Simulation summary

amorphous InGaZnO4 quenched at 270 K/ps, O atom (bonded to 1 In, 1 Ga and 2 Zn; 2.60 Å from the defect) at an O vacancy holding one H (charge -1; as H on metal; the missing O was bonded to 1 In, 1 Ga and 2 Zn; nearest metals Ga at 1.7 Å, Zn at 1.9 Å, In at 2.1 Å, Zn at 2.2 Å and Zn at 3.4 Å) by r2SCAN (remark: such values missed their lab check; a learned potential made the glass; metals trap two of the electrons, and in HSE06 such forms are almost never as stable as charge +1) -> ¹⁷O QCC (C_Q) 2.32 MHz, asymmetry η_Q of the quadrupole coupling tensor 0.89
amorphous oxide with a metal composition of In:Ga:Zn = 4:1:1, O atom (bonded to 2 In, 1 Ga and 1 Zn; 2.91 Å from the defect) at an O vacancy holding one H (charge +1; as H on metal; the missing O was bonded to 2 In and 1 Ga; nearest metals Ga at 1.7 Å, In at 2.4 Å, In at 2.6 Å, In at 3.3 Å and In at 3.6 Å) by HSE06 on r2SCAN geometries (remark: such values missed their lab check; a learned potential made the glass) -> ¹⁷O QCC (C_Q) -3.52 MHz
amorphous oxide with a metal composition of In:Ga:Zn = 1:4:1, O atom (of a hydroxyl; neighbours Ga at 1.92 Å (which has 5 O), Ga at 1.92 Å (5 O); H at 0.973 Å; 0.97 Å from the defect) at an O vacancy holding two H (charge +2; as one H on metal and a hydroxyl; the missing O was bonded to 2 Ga and 1 Zn; nearest metals Ga at 1.8 Å, Ga at 1.9 Å, Zn at 2.6 Å, Ga at 2.9 Å and Ga at 3.7 Å) by LAK on r2SCAN geometries (remark: such values missed their lab check; a learned potential made the glass) -> ¹⁷O QCC (C_Q) 6.87 MHz, asymmetry η_Q of the quadrupole coupling tensor 0.65
amorphous oxide with a metal composition of In:Ga:Zn = 1:2:1, O atom (neighbours Ga at 1.78 Å (which has 4 O), Ga at 1.80 Å (4 O); 3.77 Å from the defect) at an O vacancy (charge 0; the missing O was bonded to 1 In and 2 Ga; nearest metals Ga at 1.4 Å, Ga at 1.5 Å, In at 3.3 Å, In at 3.4 Å and Ga at 3.5 Å) by LAK on r2SCAN geometries (remark: such values missed their lab check; a learned potential made the glass; includes a lasting rearrangement of the glass) -> ¹⁷O QCC (C_Q) -6.97 MHz, asymmetry η_Q of the quadrupole coupling tensor 0.26